| formula | symmetry | functional | remark | onset of direct absorption at 1 per μm [eV] | theoretical onset above band gap [eV] | onset of direct absorption at 10 per μm [eV] | direct absorption at 589 nm [per μm] | efficiency of an ideal solar cell 0.5 μm thick by direct absorption [%] |
|---|---|---|---|---|---|---|---|---|
| TlAlF4 | I4/mcm, #140 | r2SCAN shifted to the HSE06 gap | - | 5.46 | 0.05 | 5.53 | 0.00 | 0.0 |
| CsHBr2 | I4/mcm | r2SCAN+rVV10 shifted to the HSE06 gap | - | 5.86 | 0.03 | 6.47 | 0.00 | 0.0 |
| LiGaI4 | P21/c, #14 | r2SCAN shifted to the HSE06 gap+SOC | - | 3.31 | 0.19 | 3.73 | 0.00 | 2.2 |
| Cs2ThU3O12 | R-3m | r2SCAN shifted to the HSE06 gap | - | 4.20 | 0.36 | 4.38 | 0.00 | 0.0 |
| NaLiBa2Br6 | P21/c, #14 | r2SCAN+rVV10 shifted to the HSE06 gap | - | 5.95 | 0.08 | 6.35 | 0.00 | 0.0 |
| (NH4)2Co(SO4)2·6H2O | P21/c, #14 | r2SCAN+U+rVV10 shifted to the HSE06 gap | - | 6.37 | 1.28 | 8.55 | 0.00 | 0.0 |
| CsCeS2 | R-3m | r2SCAN+rVV10 shifted to the HSE06 gap | - | 2.88 | 0.05 | 5.25 | 0.00 | 5.2 |
| Na3Cr3GeO8 | R-3m, #166 | r2SCAN+U shifted to the HSE06 gap | - | 5.17 | 0.43 | 5.66 | 0.00 | 0.0 |
| ZnVP2O7 | P-1 | r2SCAN+U shifted to the HSE06 gap | - | 4.68 | 1.70 | 7.60 | 0.00 | 0.7 |
| C12H16N4NiO4S | C2/c, #15 | r2SCAN+rVV10 shifted to the HSE06 gap | - | 5.17 | 0.46 | 5.42 | 0.00 | 0.0 |
| CsNa2CuS2 | I4/mmm, #139 | r2SCAN+rVV10 shifted to the HSE06 gap | - | 4.06 | 0.77 | 4.36 | 0.00 | 0.0 |
| K2EuBe2F8 | R-3m | r2SCAN shifted to the HSE06 gap | - | 4.94 | 1.14 | 5.74 | 0.00 | 0.0 |
| C18H16N2PtS2 | Cc, #9 | r2SCAN+rVV10 shifted to the HSE06 gap | - | 2.91 | 0.03 | 2.98 | 0.00 | 5.0 |
| CsRbAu2Se2 | Amm2, #38 | r2SCAN+rVV10 shifted to the HSE06 gap | - | 3.13 | 0.56 | 3.62 | 0.00 | 3.1 |
| NaH2F3 | Pnma, #62 | r2SCAN shifted to the HSE06 gap | - | 9.95 | 0.30 | 10.35 | 0.00 | 0.0 |
| Rb3TmY2Se6 | C2/m | r2SCAN+rVV10 shifted to the HSE06 gap | 4f levels left out | 3.60 | 0.83 | 3.66 | 0.00 | 0.7 |
| C4H6N14Ni | P-1 | r2SCAN+rVV10 shifted to the HSE06 gap | - | 4.42 | 0.36 | 4.44 | 0.00 | 0.0 |
| PuP4O12 | P-1, #2 | r2SCAN shifted to the HSE06 gap | - | 3.42 | 0.09 | 4.91 | 0.00 | 1.6 |
| Fr4Ca3Cl10 | I4/mmm, #139 | r2SCAN+rVV10 shifted to the HSE06 gap | - | 6.47 | 0.13 | 7.23 | 0.00 | 0.0 |
| TbBiBr6 | C2, #5 | r2SCAN+rVV10 shifted to the HSE06 gap | 4f levels left out | 4.44 | 0.05 | 4.53 | 0.00 | 0.0 |
| SrSn(AsO4)2 | P-3, #147 | r2SCAN shifted to the HSE06 gap | - | 4.94 | 0.36 | 5.99 | 0.00 | 0.0 |
| LiTiF4 | Cmmm, #65 | r2SCAN+U shifted to the HSE06 gap | - | 5.34 | 1.64 | 8.01 | 0.00 | 0.0 |
| CdInICl2 | P21/m | r2SCAN+rVV10 shifted to the HSE06 gap | - | 3.09 | 0.27 | 3.49 | 0.00 | 3.1 |
| Li8GeO6 | P63cm, #185 | r2SCAN shifted to the HSE06 gap | - | 5.56 | 0.06 | 6.88 | 0.00 | 0.0 |
| Cs4HBr2F | P2/m, #10 | r2SCAN+rVV10 shifted to the HSE06 gap | - | 4.43 | 0.13 | 4.99 | 0.00 | 0.0 |
| Pb2CdO2I2 | C2/m | r2SCAN+rVV10 shifted to the HSE06 gap | - | 3.27 | 0.24 | 3.78 | 0.00 | 2.1 |
| NaMgInBr6 | P-31c, #163 | r2SCAN+rVV10 shifted to the HSE06 gap | - | 3.94 | 0.07 | 4.21 | 0.00 | 0.1 |
| CsKIn2I8 | R-3, #148 | r2SCAN shifted to the HSE06 gap+SOC | - | 3.22 | 0.04 | 3.57 | 0.00 | 2.7 |
| Bi3O4F | P2/c, #13 | r2SCAN shifted to the HSE06 gap | - | 3.68 | 0.33 | 4.45 | 0.00 | 0.6 |
| Bi3AsO7 | C2221 | r2SCAN shifted to the HSE06 gap | - | 3.34 | 0.41 | 3.72 | 0.00 | 1.9 |
| LiSr2InB4O10 | P21/c, #14 | r2SCAN shifted to the HSE06 gap | - | 6.38 | 0.52 | 7.66 | 0.00 | 0.0 |
| La3Ga5ZrO14 | P321, #150 | r2SCAN shifted to the HSE06 gap | - | 5.70 | 0.11 | 6.26 | 0.00 | 0.0 |